PtAgSn2 [P-3m1]
functional: r²SCAN
spectral extent of optical hyperbolicity: 0.00 eV
mean imaginary part of the interband dielectric function from 800 to 2500 nm: 39

La2AgZn5 [Cmcm]
functional: r²SCAN
spectral extent of optical hyperbolicity: 0.00 eV
mean imaginary part of the interband dielectric function from 800 to 2500 nm: 51

Cu₂Pd₃Y₂ [C2/m]
functional: r²SCAN
spectral extent of optical hyperbolicity: 0.00 eV
mean imaginary part of the interband dielectric function from 800 to 2500 nm: 45

Au₄Si₂Y [Cmmm]
functional: r²SCAN
spectral extent of optical hyperbolicity: 0.00 eV
mean imaginary part of the interband dielectric function from 800 to 2500 nm: 33

Ag₈In₄Sr [I4/mmm]
functional: r²SCAN
spectral extent of optical hyperbolicity: 0.00 eV
mean imaginary part of the interband dielectric function from 800 to 2500 nm: 40

Hf2AuC [P63/mmc]
functional: r²SCAN
spectral extent of optical hyperbolicity: 0.00 eV
mean imaginary part of the interband dielectric function from 800 to 2500 nm: 27

Ga₉La₃Mg₂ [Immm]
functional: r²SCAN
spectral extent of optical hyperbolicity: 0.00 eV
mean imaginary part of the interband dielectric function from 800 to 2500 nm: 49

Sr2LaZn6 [P6/mmm]
functional: r²SCAN
spectral extent of optical hyperbolicity: 0.00 eV
mean imaginary part of the interband dielectric function from 800 to 2500 nm: 33

MoNi₆Sb [Pmm2]
functional: r²SCAN
spectral extent of optical hyperbolicity: 0.00 eV
mean imaginary part of the interband dielectric function from 800 to 2500 nm: 48

InPd₂SnSr [P4/nmm]
functional: r²SCAN
spectral extent of optical hyperbolicity: 0.00 eV
mean imaginary part of the interband dielectric function from 800 to 2500 nm: 33

Cu₂IrZn₂ [C2/c]
functional: r²SCAN
spectral extent of optical hyperbolicity: 0.00 eV
mean imaginary part of the interband dielectric function from 800 to 2500 nm: 40

Ga₃La₂PdPt₄ [P-4m2]
functional: r²SCAN
spectral extent of optical hyperbolicity: 0.00 eV
mean imaginary part of the interband dielectric function from 800 to 2500 nm: 45